clean Ge(100)-p(2×2) surface with asymmetric dimers, surface Ge atom (bonded to 4 Ge; 1.6 Å below the surface's top heavy atom; one of 8 alike) | r2SCAN on r2SCAN+rVV10 geometries | ground-state partial charge on Ge from Bader analysis -0.06 e | QTAIM charge of Ge in the presence of the core hole, including the hole's charge -0.39 e
zinc-blende SiGe (space group F-43m), Y on Si's site, an ordered alloy, charge -1 | DFT-r2SCAN (remark: leaves out electrons in basins with no nucleus) | net atomic charge from Bader analysis for one Ge atom 1.4 Å from the center of the defect -0.39 e | q_Bader(Si) averaged over 3 atoms 2.5 Å from the defect center 0.11 e | net atomic charge from Bader analysis for one Ge atom 3.8 Å from the center of the defect -0.57 e | average Bader charge of 2 Ge atoms 3.9 Å from the defect center (lower-valued of 2 types at that distance) -0.59 e | average Bader charge of 2 Ge atoms 3.9 Å from the defect center (higher-valued of 2 types at that distance) -0.37 e | q_Bader(Ge) averaged over 3 atoms 4.0 Å from the defect center -0.26 e
rutile germania (space group P42/mnm), Mo substituting for Ge, charge +2, atom: Ge with 6 O at 1.82 to 1.94 Å, 3.0 Å from the defect | DFT-r2SCAN | ground-state q_Bader(Ge) 2.59 e | defect-induced change in the Bader charge on germanium 0.01 e
silicon carbide (space group P63mc), germanium occupying the silicon site at a triple Shockley fault with (5,3) stacking on the (0001) plane, 4H stacking, Zhdanov indices ordered towards the Si face, total charge 0 e | r2SCAN (VASP) | Bader charge on Ge at the site closest to the fault plane 1.5 e | closest germanium–carbon contact at the position nearest the plane of the fault 1.954 angstrom | off-center displacement of Ge at the site closest to the fault plane 0.00 angstrom | Bader charge on Ge in the bulk-like region far from the fault 1.5 e | shortest nearest-neighbour distance d(Ge–C) at a site remote from the fault 1.955 angstrom | off-site shift Δr(Ge) at a site remote from the fault 0.00 angstrom